ordered Hg0.25Zn0.75Se (#121) | PBEsol | D_calc: 6.196 g/cm^3 | nearest-neighbor distance averaged over all atoms: 2.468 Å | unit-cell edge length a: 5.764 Å | unit-cell parameter c: 11.50 Å | Hg-site bond length averaged over the 4 nearest neighbours: 2.640 Å